Calculated properties

compound  space group  case  functional  ionization potential (IP) [eV]
HgBr2  P-3m1  sheet, 3 layers  rev-vdW-DF2  7.07
RbAuC2  P4/mmm  (110) surface, 15.8 Å film  SCAN  4.94